Computed values

ZrTaTeS$_3$ (Pm) by PET-OMat-S (machine-learned potential) (remark: doubtful: it includes the strain energy of another functional's geometry) => enthalpy of mixing ΔH$_{mix}$ from the P2/m end members TaZrS$_4$ and TaZrTe$_4$ 7.822 meV/atom
ZrTaTe$_3$S (Pm) by PET-OMat-S (machine-learned potential) (remark: doubtful: it includes the strain energy of another functional's geometry) => enthalpy of mixing ΔH$_{mix}$ from the P2/m end members TaZrS$_4$ and TaZrTe$_4$ 17.23 meV/atom